DFT results

villiaumite (NaF); revPBE; electron effective mass m* 0.59 m_0
TiTaNbC3 [I4mm, tetragonal]; PET-OMAD-S (machine-learned potential); VRH shear modulus G 162.0 GPa; Young's modulus (Voigt–Reuss–Hill average) 406.4 GPa; single-crystal elastic constant C11 487.3 GPa; single-crystal elastic constant C12 228.5 GPa; single-crystal elastic constant C13 119.4 GPa; single-crystal elastic constant C33 575.1 GPa